formula & case & method & remark & result \\
\hline
V_O–Cl complex near the a-Al$_2$O$_3$/bixbyite In$_2$O$_3$(001) interface & at a depth of 1.9 Å in amorphous Al$_2$O$_3$ from interface 1 & HSE06 hybrid DFT & one site in one model; includes a wider rearrangement of the stack; a lower structure may be missing; not checked against measurements & passivation energy E$_{pass}$ relative to Cl$_2$ molecules at E$_F$ = E$_{VBM}$ + E$_g$/2 of bixbyite In$_2$O$_3$ (< 0 if exothermic) 0.86 eV; passivation reaction energy (negative if exothermic) from HCl, releasing 1/2 H2 (Fermi level at mid-gap of bixbyite In2O3) 1.84 eV \\
Cl-decorated O vacancy near the interface of amorphous Al$_2$O$_3$ on amorphous In$_3$GaZn$_2$O$_8$ & at a depth of 0.4 Å in amorphous In$_3$GaZn$_2$O$_8$ from interface 1 & HISS & one site in one model; a lower structure may be missing; not checked against measurements & reaction energy of passivation with Cl$_2$ as the atomic reservoir, E$_F$ at midgap of amorphous In$_3$GaZn$_2$O$_8$ (negative if exothermic) -0.41 eV; reaction energy for passivating the defect with HCl and liberating 1/2 H$_2$, Fermi level at the middle of the amorphous In$_3$GaZn$_2$O$_8$ band gap (exothermic negative) 0.61 eV \\
Si dangling bond (backed by two Ge and one Si) with added Cl near the interface of HfO2/SiO2 on Si0.75Ge0.25(001) strained to Si & interface 4: lower (001) face of Si$_{0.75}$Ge$_{0.25}$ abutting SiO$_2$, 0.6 Å into Si$_{0.75}$Ge$_{0.25}$ & HISS & one site in one model; the site was built around H, so may be tight; a lower structure may be missing; not checked against measurements & passivation reaction energy relative to Cl$_2$ molecules, with the Fermi level at Si$_{0.75}$Ge$_{0.25}$ midgap (negative if exothermic) -1.88 eV; passivation reaction energy (negative if exothermic) from HCl, releasing 1/2 H2 (Fermi level at mid-gap of Si0.75Ge0.25) -0.86 eV \\
Si dangling bond (backed by two N and one O) with added Cl near the interface of Si4O5N2 on Si(001) & at a depth of 4.1 Å in amorphous Si$_4$O$_5$N$_2$ from interface 1 & r2SCAN meta-GGA & one site in one model; the site was built around H, so may be tight; a lower structure may be missing; not checked against measurements & ΔE$_{pass}$ (molecular Cl$_2$ reference, E$_F$ at Si midgap, negative if exothermic) -1.19 eV; ΔE$_{pass}$ (from HCl, 1/2 H$_2$ released, E$_F$ at Si midgap, negative if exothermic) -0.22 eV \\
Si dangling bond (backed by two O and one Ge) with added Cl near the interface of SiO2 on Ge(001) & at a depth of 1.1 Å in amorphous SiO$_2$ from interface 2 & HSE06 hybrid DFT & one site in one model; the site was built around H, so may be tight; a lower structure may be missing; not checked against measurements & ΔE$_{pass}$ (molecular Cl$_2$ reference, E$_F$ at Ge midgap, negative if exothermic) -2.08 eV; ΔE$_{pass}$ (from HCl, 1/2 H$_2$ released, E$_F$ at Ge midgap, negative if exothermic) -1.10 eV \\
triply Si-backbonded Si dangling-bond defect with additional Cl close to where Al$_2$O$_3$ meets the (001) face of silicon & 0.9 Å below the upper Al$_2$O$_3$/Si(001) interface (interface 1), in the Si & HISS & one site in one model; the site was built around H, so may be tight; a lower structure may be missing; the passivant also bonds to other atoms; not checked against measurements & ΔE$_{pass}$ (molecular Cl$_2$ reference, E$_F$ at Si midgap, negative if exothermic) -1.34 eV; ΔE$_{pass}$ (from HCl, 1/2 H$_2$ released, E$_F$ at Si midgap, negative if exothermic) -0.32 eV \\
Cl-decorated O vacancy near the interface of amorphous HfO$_2$ on amorphous In$_2$O$_3$ & at a depth of 6.5 Å in amorphous In$_2$O$_3$ from interface 1 & HISS & one site in one model; a lower structure may be missing; not checked against measurements & reaction energy of passivation with Cl$_2$ as the atomic reservoir, E$_F$ at midgap of amorphous In$_2$O$_3$ (negative if exothermic) -1.20 eV; reaction energy for passivating the defect with HCl and liberating 1/2 H$_2$, Fermi level at the middle of the amorphous In$_2$O$_3$ band gap (exothermic negative) -0.18 eV \\
an As dangling bond (backed by one Al, one Ga and one In) with added Cl near the interface of Al2O3 on As-terminated In0.5Ga0.5As(001) & 0.8 Å into the In0.5Ga0.5As from interface 2, the lower As-terminated (001) face of In0.5Ga0.5As against Al2O3 & HISS & one site in one model; the defect moves or rebonds away from this site; the site was built around H, so may be tight; a lower structure may be missing; the passivant doesn't stay bonded at the defect; includes a wider rearrangement of the stack; not checked against measurements & passivation reaction energy relative to Cl$_2$ molecules, with the Fermi level at In$_{0.5}$Ga$_{0.5}$As midgap (negative if exothermic) -1.35 eV; passivation reaction energy (negative if exothermic) from HCl, releasing 1/2 H2 (Fermi level at mid-gap of In0.5Ga0.5As) -0.33 eV \\
triply Si-backbonded Si dangling-bond defect with additional Cl close to where HfO$_2$ meets the (001) face of silicon & 0.6 Å below the upper HfO$_2$/Si(001) interface (interface 1), in the Si & HISS & one site in one model; the site was built around H, so may be tight; a lower structure may be missing; not checked against measurements & ΔE$_{pass}$ (molecular Cl$_2$ reference, E$_F$ at Si midgap, negative if exothermic) -1.87 eV; ΔE$_{pass}$ (from HCl, 1/2 H$_2$ released, E$_F$ at Si midgap, negative if exothermic) -0.85 eV \\
an O vacancy with added Cl near the interface of amorphous SiO2 on amorphous InGaZnO4 & 0.8 Å into the amorphous InGaZnO4 from interface 1 & HISS & one site in one model; a lower structure may be missing; not checked against measurements & reaction energy of passivation with Cl$_2$ as the atomic reservoir, E$_F$ at midgap of amorphous InGaZnO$_4$ (negative if exothermic) -0.53 eV; reaction energy for passivating the defect with HCl and liberating 1/2 H$_2$, Fermi level at the middle of the amorphous InGaZnO$_4$ band gap (exothermic negative) 0.49 eV \\
SiO$_2$/Si(001) & Si dangling bond (backed by three Si, a model of the Pb1 centre) with added Cl near the interface, located in Si, interface 2 at a distance of 0.7 Å & HISS & one site in one model; the site was built around H, so may be tight; a lower structure may be missing; not checked against measurements & ΔE$_{pass}$ (molecular Cl$_2$ reference, E$_F$ at Si midgap, negative if exothermic) -2.47 eV; ΔE$_{pass}$ (from HCl, 1/2 H$_2$ released, E$_F$ at Si midgap, negative if exothermic) -1.45 eV \\
Cl-decorated O vacancy near the interface of amorphous Al$_2$O$_3$ on amorphous InGaZnO$_4$ & at a depth of 0.7 Å in amorphous InGaZnO$_4$ from interface 2 & r2SCAN meta-GGA & one site in one model; a lower structure may be missing; not checked against measurements & reaction energy of passivation with Cl$_2$ as the atomic reservoir, E$_F$ at midgap of amorphous InGaZnO$_4$ (negative if exothermic) -1.35 eV; reaction energy for passivating the defect with HCl and liberating 1/2 H$_2$, Fermi level at the middle of the amorphous InGaZnO$_4$ band gap (exothermic negative) -0.38 eV \\
a C dangling bond (backed by three Si) with added Cl near the interface of SiO2 on the polar faces of 4H-SiC & 0.9 Å into the 4H-SiC from interface 2, the C face, (000-1), of 4H-SiC against SiO2 & HSE06 hybrid DFT & one site in one model; the site was built around H, so may be tight; a lower structure may be missing; not checked against measurements & reaction energy ΔE for passivation with Cl$_2$ molecules as the atom reservoir (ΔE < 0 if exothermic, E$_F$ at midgap in 4H-SiC) -0.96 eV; passivation reaction energy (negative if exothermic) from HCl, releasing 1/2 H2 (Fermi level at mid-gap of 4H-SiC) 0.02 eV \\
near-interface Ge2O≡Ge• center with added Cl in Al$_2$O$_3$/Ge(001) & 0.8 Å below the upper Al$_2$O$_3$/Ge(001) interface (interface 1), in the Ge & HSE06 hybrid DFT & one site in one model; the site was built around H, so may be tight; a lower structure may be missing; not checked against measurements & ΔE$_{pass}$ (molecular Cl$_2$ reference, E$_F$ at Ge midgap, negative if exothermic) -1.67 eV; ΔE$_{pass}$ (from HCl, 1/2 H$_2$ released, E$_F$ at Ge midgap, negative if exothermic) -0.69 eV \\
Cl-decorated O vacancy near the interface of amorphous HfO$_2$ on amorphous In$_3$GaZn$_2$O$_8$ & at a depth of 0.1 Å in amorphous HfO$_2$ from interface 1 & HSE06 hybrid DFT & one site in one model; a lower structure may be missing; not checked against measurements & reaction energy of passivation with Cl$_2$ as the atomic reservoir, E$_F$ at midgap of amorphous In$_3$GaZn$_2$O$_8$ (negative if exothermic) 0.53 eV; reaction energy for passivating the defect with HCl and liberating 1/2 H$_2$, Fermi level at the middle of the amorphous In$_3$GaZn$_2$O$_8$ band gap (exothermic negative) 1.50 eV \\
Si dangling bond (backed by two N and one O) with added Cl near the interface of SiO2 on Si3N4 & at a depth of 0.7 Å in amorphous Si$_3$N$_4$ from interface 2 & HSE06 hybrid DFT & one site in one model; the site was built around H, so may be tight; a lower structure may be missing; not checked against measurements & reaction energy of passivation with Cl$_2$ as the atomic reservoir, E$_F$ at midgap of amorphous Si$_3$N$_4$ (negative if exothermic) -2.76 eV; reaction energy for passivating the defect with HCl and liberating 1/2 H$_2$, Fermi level at the middle of the amorphous Si$_3$N$_4$ band gap (exothermic negative) -1.78 eV \\